With r²SCAN, we obtain for the Ta_{Hf}–C_{O} complex in baddeleyite-type hafnium oxide (O site (3 × Hf, 2.04–2.14 Å), q = +3) (remark: such values missed their lab check) a defect-induced change in the 1s binding energy of one oxygen atom 3.4 Å from the center of the defect (initial-state model, relative to the perfect crystal) of 0.49 eV, a defect-induced change in the 1s binding energy of one oxygen atom 3.8 Å from the center of the defect (initial-state model, relative to the perfect crystal) of 0.55 eV, a defect-induced change in the 1s binding energy of one oxygen atom 3.9 Å from the center of the defect (initial-state model, relative to the perfect crystal) of 0.44 eV, an initial-state O 1s ΔBE referenced to the defect-free host (1 atom, distance to defect center 4.1 Å, algebraic minimum over 2 nonequivalent sites at that distance) of 0.67 eV and an initial-state ΔE_B(O 1s) w.r.t. perfect crystal (one atom at r = 4.1 Å from defect center, higher-valued of 2 site types at this r) of 0.87 eV.
Calculations on the Ta_{Zr}–La_{Zr} complex in m-zirconia (charge state 0) with r²SCAN (remark: such values missed their lab check) yield a defect-induced change in the 1s binding energy of one oxygen atom 1.3 Å from the center of the defect (initial-state model, relative to the perfect crystal) of 0.13 eV, a defect-induced change in the 1s binding energy of one oxygen atom 1.4 Å from the center of the defect (initial-state model, relative to the perfect crystal) of 0.21 eV, a defect-induced change in the 1s binding energy of one oxygen atom 2.4 Å from the center of the defect (initial-state model, relative to the perfect crystal) of 0.46 eV, a defect-induced change in the 1s binding energy of one oxygen atom 2.6 Å from the center of the defect (initial-state model, relative to the perfect crystal) of 0.07 eV, a defect-induced change in the 1s binding energy of one oxygen atom 2.7 Å from the center of the defect (initial-state model, relative to the perfect crystal) of -0.36 eV and a defect-induced change in the 1s binding energy of one oxygen atom 2.9 Å from the center of the defect (initial-state model, relative to the perfect crystal) of -0.10 eV.
Calculations on the N_{O}–Ge_{La} complex in A-type lanthanum oxide (O site (4 × La, 2.37–2.45 Å), q = +2) with r²SCAN (remark: such values missed their lab check) yield a defect-induced change in the 1s binding energy of one oxygen atom 2.2 Å from the center of the defect (initial-state model, relative to the perfect crystal) of 2.19 eV, a defect-induced change in the 1s binding energy of one oxygen atom 2.3 Å from the center of the defect (initial-state model, relative to the perfect crystal) of 1.02 eV, an O 1s binding-energy shift from the defect-free crystal in the initial-state approximation (average of 2 atoms 2.7 Å from the defect center) of 1.06 eV, a defect-induced change in the 1s binding energy of one oxygen atom 3.1 Å from the center of the defect (initial-state model, relative to the perfect crystal) of -0.17 eV, a defect-induced change in the 1s binding energy of one oxygen atom 3.5 Å from the center of the defect (initial-state model, relative to the perfect crystal) of 0.29 eV and a defect-induced change in the 1s binding energy of one oxygen atom 3.6 Å from the center of the defect (initial-state model, relative to the perfect crystal) of 0.24 eV.
Calculations on the Cl_{O}–Be_{Ga} complex in monoclinic gallium oxide (charge state 0, Ga site with 4 O neighbours at 1.84–1.87 Å and O site with 3 Ga neighbours at 1.84–1.94 Å) with r²SCAN (remark: such values missed their lab check) yield an O 1s binding-energy shift from the defect-free crystal in the initial-state approximation (average of 2 atoms 5.0 Å from the defect center) of 0.19 eV.
With r²SCAN, we obtain for Y on Zr's site next to a vacancy of O in ZrSiO4 in I41/amd (charge +1) (remark: such values missed their lab check) a defect-induced change in the 1s binding energy of one oxygen atom 2.1 Å from the center of the defect (initial-state model, relative to the perfect crystal) of 0.22 eV, an initial-state O 1s ΔBE referenced to the defect-free host (1 atom, distance to defect center 2.4 Å, algebraic minimum over 2 nonequivalent sites at that distance) of -0.20 eV, an average initial-state O 1s core-level shift (CLS, binding-energy scale) from pristine bulk for 2 atoms in the shell 2.4 Å from the defect center, higher in value of the shell's 2 environments of -0.05 eV, a defect-induced change in the 1s binding energy of one oxygen atom 2.5 Å from the center of the defect (initial-state model, relative to the perfect crystal) of -0.24 eV, a defect-induced change in the 2p binding energy of one silicon atom 3.0 Å from the center of the defect (initial-state model, relative to the perfect crystal) of 0.11 eV and an O 1s binding-energy shift from the defect-free crystal in the initial-state approximation (average of 2 atoms 3.2 Å from the defect center) of -0.09 eV.
With r²SCAN, we obtain for N on O's site next to Ta on Hf's site in HfZrO4 in Pc (polar orthorhombic phase, Hf and Zr in alternate (001) planes, charge 0, on the O site with 2 Hf at 2.13 to 2.25 Å and 2 Zr at 2.13 to 2.26 Å) (remark: such values missed their lab check) a defect-induced change in the 1s binding energy of one oxygen atom 3.2 Å from the center of the defect (initial-state model, relative to the perfect crystal) of -0.03 eV, a defect-induced change in the 1s binding energy of one oxygen atom 3.3 Å from the center of the defect (initial-state model, relative to the perfect crystal) of 0.00 eV, a defect-induced change in the 1s binding energy of one oxygen atom 3.4 Å from the center of the defect (initial-state model, relative to the perfect crystal) of 0.00 eV and a defect-induced change in the 1s binding energy of one oxygen atom 3.6 Å from the center of the defect (initial-state model, relative to the perfect crystal) of -0.02 eV.
With r²SCAN, we obtain for the Zr_{Al}–C_{O} complex in α-alumina in R3̄c (charge state -1) (remark: such values missed their lab check) an O 1s BE(defective) − BE(pristine), initial state only, 2-atom mean for the lower-valued of 2 kinds of site at 2.3 Å from the defect centre of -0.79 eV, an initial-state ΔE_B(O 1s) w.r.t. perfect crystal (one atom at r = 2.3 Å from defect center, higher-valued of 2 site types at this r) of -0.53 eV, a defect-induced change in the 1s binding energy of one oxygen atom 2.4 Å from the center of the defect (initial-state model, relative to the perfect crystal) of -0.37 eV, a defect-induced change in the 1s binding energy of one oxygen atom 2.8 Å from the center of the defect (initial-state model, relative to the perfect crystal) of -0.52 eV, an initial-state O 1s ΔBE referenced to the defect-free host (1 atom, distance to defect center 3.1 Å, algebraic minimum over 2 nonequivalent sites at that distance) of -0.73 eV and an initial-state ΔE_B(O 1s) w.r.t. perfect crystal (one atom at r = 3.1 Å from defect center, higher-valued of 2 site types at this r) of -0.41 eV.
With r²SCAN, we obtain for the V_{O}–Ca_{Y} complex in cubic yttrium oxide in Ia3̄ (charge state +1, at the Y site with 6 O neighbors at 2.28 Å) (remark: such values missed their lab check) an initial-state O 1s ΔBE referenced to the defect-free host (1 atom, distance to defect center 2.3 Å, algebraic minimum over 2 nonequivalent sites at that distance) of 0.16 eV, an initial-state ΔE_B(O 1s) w.r.t. perfect crystal (one atom at r = 2.3 Å from defect center, higher-valued of 2 site types at this r) of 0.25 eV, an O 1s binding-energy shift from the defect-free crystal in the initial-state approximation (average of 2 atoms 2.7 Å from the defect center) of -0.04 eV, an O 1s binding-energy shift from the defect-free crystal in the initial-state approximation (average of 2 atoms 3.4 Å from the defect center) of 0.61 eV, a defect-induced change in the 1s binding energy of one oxygen atom 3.5 Å from the center of the defect (initial-state model, relative to the perfect crystal) of -0.01 eV and a defect-induced change in the 1s binding energy of one oxygen atom 3.6 Å from the center of the defect (initial-state model, relative to the perfect crystal) of 0.60 eV.
Calculations on the W_{In}–Mg_{In} complex in bixbyite indium oxide in Ia3̄ (charge state +2, on the In site with 6 O neighbors at 2.18 Å and the In site with 6 O neighbors at 2.13–2.23 Å) with r²SCAN (remark: such values missed their lab check) yield a defect-induced change in the 1s binding energy of one oxygen atom 3.0 Å from the center of the defect (initial-state model, relative to the perfect crystal) of 1.55 eV, an O 1s BE(defective) − BE(pristine), initial state only, 2-atom mean for the lower-valued of 2 kinds of site at 3.5 Å from the defect centre of 0.04 eV and an initial-state ΔE_B(O 1s) w.r.t. perfect crystal (one atom at r = 3.5 Å from defect center, higher-valued of 2 site types at this r) of 1.49 eV.
With r²SCAN, we obtain for the Hᵢ–V_{O} complex in wurtzite beryllium oxide (charge state +1) (remark: such values missed their lab check; the H fills the vacancy) an O 1s binding-energy shift from the defect-free crystal in the initial-state approximation (average of 11 atoms 2.7 Å from the defect center) of 0.79 eV.
With r²SCAN, we obtain for Al on Si's site next to F on O's site in HfSiO4 in I41/amd (charge 0) (remark: such values missed their lab check) a defect-induced change in the 1s binding energy of one oxygen atom 1.9 Å from the center of the defect (initial-state model, relative to the perfect crystal) of -0.46 eV, an O 1s binding-energy shift from the defect-free crystal in the initial-state approximation (average of 2 atoms 2.2 Å from the defect center) of -0.69 eV, an O 1s binding-energy shift from the defect-free crystal in the initial-state approximation (average of 2 atoms 3.0 Å from the defect center) of 0.07 eV, an O 1s binding-energy shift from the defect-free crystal in the initial-state approximation (average of 2 atoms 3.1 Å from the defect center) of 0.10 eV, a defect-induced change in the 1s binding energy of one oxygen atom 3.2 Å from the center of the defect (initial-state model, relative to the perfect crystal) of 0.04 eV and an O 1s binding-energy shift from the defect-free crystal in the initial-state approximation (average of 2 atoms 3.7 Å from the defect center) of 0.07 eV.
With r²SCAN, we obtain for F on O's site next to Si on Ge's site in rutile GeO2 in P42/mnm (charge +1) (remark: such values missed their lab check) a defect-induced change in the 1s binding energy of one oxygen atom 3.5 Å from the center of the defect (initial-state model, relative to the perfect crystal) of 0.69 eV and an O 1s binding-energy shift from the defect-free crystal in the initial-state approximation (average of 2 atoms 4.6 Å from the defect center) of 0.45 eV.